DFT results

At the CCSD(T) with measured sublimation enthalpies level, the reaction MoF6(g) + (CH3)2NNH2(g) → Mo(s) + 2 HCN(g) + 6 HF(g) shows a 298 K reaction enthalpy of 0.81 eV.